beta-Si3N4 (P63/m), interstitial Rh, charge +2, spin 1/2, about Ci symmetry, nucleus: Rh with 6 N at 2.29 to 2.49 Å, part of the defect and with the most spin by HSE06 (remark: transition-metal guests' couplings missed their lab check; the orbital term is left out, and may be large) → A_iso(¹⁰³Rh) 45.8 MHz, anisotropic ¹⁰³Rh hyperfine constant b (A∥ = a + 2b) -20.5 MHz